Calculated properties

Compound, Case, Functional, Remark, Reaction energy (each species adsorbed separately) [eV]
reaction Ru(dmpd)* + O* → Ru(CH3C(CH2)CHC(CH2)CH2)* + OH* on Ru(10-15), "dmpd: 2,4-dimethylpentadienyl", optB88-vdW//rev-vdW-DF2, this method puts whole depositions too far uphill, 0.25
BH3* + Br* → BH2* + HBr* step on the (111) surface of Mo, -, optB88-vdW//rev-vdW-DF2, not checked against measurements, 2.28